Sc₂O₂S (scandium oxysulphide) (P6₃/mmc) was studied in r2SCAN+rVV10, where its E_f equals -3.39 eV/atom. As measured, it has a formation enthalpy of -1828 kJ/mol, or -3.789 eV/atom (hexagonal, 298 K).
Within r2SCAN, Ca2InSn (Amm2) is found to have an E_f of -0.69 eV/atom.